First-principles data

[PET-OMat-S+D3(BJ) (machine-learned potential)] In₄NPAs₂ in #25, neutral phosphorus-on-arsenic antisite, 32-atom cell, chemical potentials of the pure elements: energy of formation = -0.12 eV